| crystal | space group | system | theory | remark | result |
|---|---|---|---|---|---|
| Zr4AuSnC2 | P-6m2 | Pd substituting for Au, 1 in 4 | PBEsol | - | substitution energy 0.0 eV |
| (010) intermetallic LuNi surface | Pnma | 6.0 Å slab | SOGGA | - | density of states within about 0.2 eV of the Fermi level 0.574 states/eV per atom |
| SnCoGe (tin cobalt germanide) | F-43m | - | optB88-vdW | doubtful: it includes the strain energy of another functional's geometry | energy of formation 0.1 eV/atom |
| Sn3Ge5S2Se4Te2 | I4mm | - | r²SCAN | doubtful: it includes the strain energy of another functional's geometry | energy of mixing from Sn4SSe2Te and Ge4SSe2Te in the P4mm structure -10.21 meV/atom |
| KTlCl4 (potassium thallium chloride) | I4_1/a | (001) face, 11.3 Å slab | LDA | - | electron affinity 5.3 eV |
| intermetallic PtCu3 | I4/mmm | lithium incorporated on the copper sublattice (site 2 of 2), substitution level 1/24 | mBEEF | - | density of states within about 0.4 eV of the Fermi level 0.358 states/eV per atom |
| potassium astatide (KAt) | Fm-3m | (110) face, 12.7 Å slab | PBEsol | - | surface energy 0.2 J/m2 |
| RbK3Sn2I12 (rubidium potassium tin iodide) | P1 | - | PBEsol+D3(BJ) | - | energy of formation -1.4 eV/atom |
| 1T-palladium ditelluride | - | chlorine incorporated on the tellurium sublattice, substitution level 1/36 | HISS | - | density of states within about 0.4 eV of the Fermi level 0.364 states/eV per atom |
| Ca2NiWO6 (calcium nickel tungsten oxide) | P2_1/c | manganese incorporated on the nickel sublattice, substitution level 1/4 | r2SCAN+rVV10 | - | net spin moment of the cell 11 μB; largest spin moment on one atom 4.194 μB |
| ordered ZrSe1.5Te0.5 | C2/m | - | rVV10 | - | energy of formation -1.2 eV/atom |
| KCuH2 (potassium copper hydride) | C2/m | (110) face, 4.2 Å slab | HSE06 | - | theoretical smallest direct gap 2.920 eV |
| YSc2Ga3N6 (yttrium scandium gallium nitride) | C2/m | neutral gallium-site vacancy (site 1 of 2), 36 atoms per supercell | r²SCAN | - | mean outward shift of the defect site's first shell of neighbours 0.147 Å; largest shift of a host atom 0.237 Å |
| TaNbMo2S8 (tantalum niobium molybdenum sulfide) | Pmm2 | neutral antisite tantalum on the molybdenum sublattice (site 2 of 2), 24 atoms per supercell | HSE06+D3(BJ) | - | density of states within about 0.4 eV of the Fermi level 0.384 states/eV per atom |
| Mg15Sb (magnesium antimonide) | P-6m2 | neutral interstitial argon atom, 48-atom supercell, Sb-rich conditions | PBEsol | - | defect formation energy 4.2 eV |
| Pb3SnS4 (lead tin sulfide) | C2/m | (010) face, 10.4 Å slab | r2SCAN+SOC | doubtful | work function 4.3 eV |
| intermetallic WIrCo2 | - | slab cut parallel to the (010) plane, thickness ≈ 9 Å, indexed as {10-10} in the underlying hexagonal cell | r²SCAN | - | net moment 0.6 μB/atom |
| FrNa2P (francium sodium phosphide) | Pmmn | - | PET-MAD-S 1.6 (machine-learned potential) | - | energy of formation -0.4 eV/atom |
| Ce3UB3C5 | Pmm2 | - | SevenNet-0 (machine-learned potential) | - | shear modulus (Hill average) 62.98 GPa; Young's modulus (Hill average) 164.7 GPa; highest zone-centre vibration of the computed cell 997.8 cm⁻¹; Poisson's ratio (Hill average) 0.307; longitudinal speed of sound in a polycrystal 5.258 km/s; transverse speed of sound in a polycrystal 2.775 km/s |
| intermetallic La2AgCu | P4/mmm | - | PET-OMAD-S (machine-learned potential) | - | lowest optical phonon at the zone centre (negative if imaginary) 60.02 cm⁻¹ |
| La6CuSe5 (lanthanum copper selenide) | C2/m | neutral lanthanum-site vacancy (site 2 of 2), 36 atoms per supercell | HSE06 | - | density of states within about 0.4 eV of the Fermi level 0.488 states/eV per atom |
| MgPbSSe | P-6m2 | - | PBEsol | - | elastic Debye temperature 240.7 K |
| intermetallic Ni2Pd3AuZn6 | I4mm | - | r²SCAN | - | energy of formation -0.4 eV/atom |
| intermetallic Ir5Al | Cmmm | - | HSE12s | - | density of states within about 0.4 eV of the Fermi level 0.606 states/eV per atom |
| intermetallic Y3Tl | R-3m | tin incorporated on the thallium sublattice, doped at 1 in 9, biaxially strained by +0.75% in the (111) plane | LDA | doubtful: it includes the strain energy of another functional's geometry | substitution energy -0.8 eV |
| CsEuS2 (cesium europium sulfide) | R-3m | - | SCAN+rVV10 | - | net moment 1.5 μB/atom |
| Ta4Pt | I4/m | (100) surface, 3.5 Å film | TM | - | theoretical band gap 0.0 eV |
| SnGeSi4N8 | I-4 | neutral native silicon interstitial, 56 atoms per supercell | HSE06 | - | largest shift of a host atom 0.948 Å |
| Sc3Zr3FeBi2 | P-62m | W substituting for Zr, 11.1% W | r²SCAN | - | lattice constant a 7.809 Å; lattice constant c 3.845 Å; change in volume per atom -0.684 % |
| NbCoSi | P-62m | - | mBEEF | doubtful: it includes the strain energy of another functional's geometry | energy of formation -0.6 eV/atom |
| (110) KPbF2Br surface | Cmcm | 10.8 Å slab | N12-SX | doubtful: it includes the strain energy of another functional's geometry | surface energy 0.2 J/m2 |
| lithium oxide (Li2O) | Pnma | phosphorus incorporated on the oxygen sublattice, dopant: P, 6.25% | r²SCAN | - | lattice constant a 5.179 Å; lattice constant b 3.147 Å; lattice constant c 6.009 Å; mean distance from the doped site to its 7 nearest neighbours 2.337 Å; change in volume per atom 7.872 % |